Computed values

[r2SCAN meta-GGA] rhombohedral Ag3YF6 [R-3c]: mass density = 5.43 g/cm^3
[r2SCAN meta-GGA] hexagonal WTiCaBa3O9 [P63mc]: mass density = 6.12 g/cm^3
[r2SCAN meta-GGA] Ba3YIn2O6 [P-3m1]: mass density = 5.92 g/cm^3
[r2SCAN meta-GGA] Sr2ScPt4Sn3 [P-4m2]: mass density = 9.76 g/cm^3